First-principles data

r²SCAN gives NaBF4 in P-4 a ρ_calc of 2.54 g/cm³, a formation energy with respect to competing phases of 35 meV/atom and an E_coh of 4.94 eV atom⁻¹. Experiment gives NaBF4 (orthorhombic, Cmcm) a density of 2.47 g/cm³.

r²SCAN gives Cr₂NiAs₃ in R3̄c, no. 167 a ρ_calc of 6.75 g/cm³, a formation energy with respect to competing phases of 52 meV/atom, an E_coh of 3.69 eV atom⁻¹ and a N(E_F) of 0.42 per eV per atom.

r²SCAN gives Sr₃MoO₆ in P1̄, no. 2 a ρ_calc of 5.14 g/cm³, a formation energy with respect to competing phases of 31 meV/atom and an E_coh of 5.65 eV atom⁻¹.

r²SCAN gives La2FeSb4 in P-4m2 a ρ_calc of 6.80 g/cm³, a formation energy with respect to competing phases of 58 meV/atom and an E_coh of 4.07 eV atom⁻¹.